{"compound": "BiSnCsI5Br", "space_group": "Cc, No. 9", "method": "HSE06", "computed band gap [eV]": 2.7}
{"compound": "Zn3TiZr2(101)", "space_group": "P4/mmm, No. 123", "system": "thickness t = 12.2 Å", "method": "LDA", "work function [eV]": 4.2}
{"compound": "MnTi2O4", "space_group": "I41/amd", "system": "neutral H interstitial, 28-atom cell, from the pure elements", "method": "AM05", "remark": "doubtful: it includes the strain energy of another functional's geometry", "formation energy [eV]": 1.0}
{"compound": "Al2GaRu3(010)", "space_group": "Cmmm, No. 65", "system": "thickness t = 12.6 Å", "method": "r2SCAN", "mean distance to the nearest neighbour [Å]": 2.576, "distance between the film's outermost nuclei [Å]": 10.54, "shortest distance between two atoms [Å]": 2.562}
{"compound": "ZrTiSnS6", "space_group": "R3", "system": "sheet, 1 layer", "method": "TASK", "electron affinity [eV]": 5.8}
{"compound": "AlCr", "space_group": "Fd-3m, No. 227", "system": "Cr-site Fe (FeCr), 1-in-16 replacement", "method": "LAK", "remark": "doubtful: the moment doesn't fit the electron count, so bands are partly filled on this k-mesh", "net spin moment of the cell [μB]": 0.730, "largest spin moment on one atom [μB]": 3.229}
{"compound": "CaPb2Te3", "space_group": "Immm", "method": "r2SCAN", "volume [Å³ per atom]": 34}
{"compound": "Ti3Ba2Se8(110)", "space_group": "C2/m, No. 12", "system": "thickness t = 6.6 Å", "method": "PBEsol", "electron affinity [eV]": 4.0}
{"compound": "InRuLa(10-10)", "space_group": "P-62m, No. 189", "system": "thickness t = 19.3 Å", "method": "PBEsol", "work function [eV]": 2.9}
{"compound": "ordered In0.8Al0.2P0.6Sb0.4", "space_group": "I-4m2, No. 119", "method": "AM05", "computed smallest direct gap [eV]": 0.326}
{"compound": "Ga2MnMg6", "space_group": "P-62m, No. 189", "method": "PBEsol", "remark": "not the ground state", "volume [Å³ per atom]": 19}
{"compound": "PtCo3Ir4Sr8", "space_group": "R3m, No. 160", "method": "PBEsol", "density of states within about 0.4 eV of the Fermi level [states/eV per atom]": 0.926, "spin polarisation near the Fermi level [%]": -26.35, "largest spin moment on one atom [μB]": 1.163, "energy of mixing from Sr2IrPt and Sr2IrCo in the R3m structure [meV/atom]": -0.360}
{"compound": "TaTiCo3Ru3", "space_group": "Pm", "method": "r2SCAN", "mean distance from Co to its 12 nearest neighbours [Å]": 2.627, "mean distance from Ru to its 12 nearest neighbours [Å]": 2.641}
{"compound": "MoZr2HfN4", "space_group": "P3m1, No. 156", "system": "neutral N self-interstitial (N_i), supercell size: 32 atoms", "method": "r2SCAN", "density of states within about 0.4 eV of the Fermi level [states/eV per atom]": 0.331}
{"compound": "chalcopyrite InAgS2", "space_group": "I-42d, No. 122", "system": "Ag-site vanadium, 1-in-8 replacement", "method": "PBEsol", "remark": "doubtful: the moment doesn't fit the electron count, so bands are partly filled on this k-mesh", "net spin moment of the cell [μB]": 3.185, "largest spin moment on one atom [μB]": 2.206}
{"compound": "Pb3Co2La2GeSi2", "space_group": "C2, No. 5", "method": "r2SCAN", "bulk modulus [GPa]": 79}
{"compound": "ordered In0.5Ga0.5As0.75Sb0.25", "space_group": "Cm, No. 8", "method": "SevenNet-l3i5 (machine-learned potential)", "formation energy [eV per atom]": -0.2}
{"compound": "Nb2Hf4C3N3", "space_group": "P2/m, No. 10", "system": "neutral Hf on the Nb site (HfNb) (next to 4 C and 2 N), supercell size: 24 atoms", "method": "HSE06", "density of states within about 0.4 eV of the Fermi level [states/eV per atom]": 0.240}
{"compound": "CrB-type ScSi", "system": "Sc-site Au (AuSc), 1-in-14 replacement", "method": "r2SCAN+rVV10", "density of states within about 0.4 eV of the Fermi level [states/eV per atom]": 0.473}
{"compound": "Al4CuNi2Pt(110)", "space_group": "P4mm, No. 99", "system": "thickness t = 6.2 Å", "method": "HSE06", "work function [eV]": 4.9}
{"compound": "ordered CuFeCoSn0.5Ge1.5", "space_group": "Pmm2, No. 25", "method": "PBEsol", "mean distance from Sn to its 6 nearest neighbours [Å]": 2.550}
{"compound": "AgKF5(100)", "space_group": "C2/m, No. 12", "system": "thickness t = 8.5 Å", "method": "HSE06", "computed band gap [eV]": 0.0}
{"compound": "Zr2N2O(010)", "space_group": "C2/m, No. 12", "system": "thickness t = 4.3 Å", "method": "PBEsol", "ionization energy [eV]": 4.8}
{"compound": "RbSnBi", "space_group": "Cmc21", "method": "r2SCAN", "lattice constant a [Å]": 4.575, "lattice constant b [Å]": 7.890, "lattice constant c [Å]": 13.70, "density [g/cm³]": 5.549, "mean distance to the nearest neighbour [Å]": 3.255, "mean distance from Rb to its 16 nearest neighbours [Å]": 4.305}